Formula	System	Theory	Remark	Increase in potential energy at t = 26.1 fs [eV]	Increase in potential energy at t = 30.4 fs [eV]	Increase in potential energy at t = 44.7 fs [eV]	Increase in potential energy at t = 68.4 fs [eV]	Increase in potential energy at t = 160 fs [eV]	Increase in potential energy at t = 363.5 fs [eV]
Si(100)-(2×1) with Br-saturated dimers (1 Br on each dimer Si)	one impact of a neutral 25 eV F atom, incident along the normal, on a line that passes 0.93 Å from Br 2.1 Å above the top and 0.70 Å from Si at the top, slab at 0 K, depths below the host's highest atom, negative above it	r²SCAN molecular dynamics	one trajectory, not a mean	-0.70	-0.98	13.03	4.28	16.00	10.67